First-principles data

Formula  System  Theory  Remark  Zinc-67 quadrupolar coupling C_Q [MHz]
a-InGaZnO4 (cooling rate 270 K/ps)  Zn atom (bonded to 4 O; 3.79 Å from the defect) at interstitial H (charge -1; as a hydroxyl; nearest metals Ga at 2.6 Å, Zn at 2.6 Å, Ga at 2.7 Å, Zn at 2.7 Å and In at 3.0 Å)  HSE06 on r2SCAN geometries  such values missed their lab check; a learned potential made the glass; it may ionize in a larger cell; metals trap two of the electrons, and in HSE06 such forms are almost never as stable as charge +1; includes a lasting rearrangement of the glass  29.9